With r2SCAN, we obtain for ZnSiN2 (I-42d) a formation energy of -0.96 eV/atom.

Calculations on InSiPS (Pmn21) with HSE06 with spin-orbit coupling where it matters, at 300 K yield a density-of-states mass of the electrons in HSE06 of 0.71 mₑ.

With r2SCAN+U, we obtain for K5Cu3O4 (P21) a bulk modulus of 24 GPa.

With r2SCAN, we obtain for antiperovskite Ti3InN a volume of 14.8 Å³/atom.

Calculations on BiCd(OH)Te2·5H2O (Cm) with HSE06 yield a calculated band gap of 1.51 eV.

With r2SCAN+rVV10, we obtain for AlSi8As (R3m) a bulk modulus of 93 GPa.

With HSEsol, we obtain for Ba5Hf4S13 (I4/mmm) a static dielectric constant of 61.0.

Calculations on ZnSiAs2 (Pna21) with r2SCAN+rVV10 yield a bulk modulus of 79 GPa.